DFT results

## h-BN, pair made of beryllium incorporated on the boron sublattice and a vacancy on the nitrogen sublattice, at the measured lattice, charge +1, spin 1/2, about Cs symmetry, nucleus: B with 2 N at 1.38 Å, with the most spin, mean of 2 alike
PBEsol on HSE06 geometries results
remark: this charge is never the stable one
isotropic component of the boron-11 hyperfine interaction: 94.7 MHz
¹¹B anisotropic hyperfine constant b (A∥ = a + 2b): 17.4 MHz
CQ(¹¹B): -4.26 MHz
site spin magnetisation (Voronoi-cell integration): 0.349 electrons